DFT results

Crystal & Space group & Theory & Calculated minimum vertical gap between the valence and conduction bands [eV] \\
\hline
LaCeAl2O6 & P4/mmm, no. 123 & DFT-HSE06 & 3.32 \\